diamond cubic Si, Mn interstitial adjacent to Au at a substitutional site (Mn_i–Au_Si), charge -1, spin 5/2, about C3v symmetry, nucleus: Si with 4 Si at 2.32 to 2.44 Å and 1 Mn at 2.50 Å, 2.5 Å from the atom with the most spin, mean of 3 alike
functional: PBEsol on HSE06 geometries
remark: not a gapped ground state in this method; sensitive to the k-mesh; the isotropic part lacks core polarization
isotropic hyperfine interaction with the ²⁹Si nucleus: 2.19 MHz
²⁹Si anisotropic HFCC A_aniso (A∥ = A_iso + 2A_aniso): 1.32 MHz

4H-SiC [P63mc], Mg on Si's site next to Si on C's site, 4H polytype, charge +3, spin 1/2, on the quasi-cubic site of C and the quasi-cubic site of Si, about Cs symmetry, nucleus: Si with 4 C at 1.86 to 1.89 Å, 2.86 Å from the atom with the most spin, mean of 3 alike
functional: DD-PBE0 on HSE06 geometries
remark: the isotropic part lacks core polarization
isotropic hyperfine interaction with the ²⁹Si nucleus: -20.9 MHz
²⁹Si anisotropic HFCC A_aniso (A∥ = A_iso + 2A_aniso): -1.99 MHz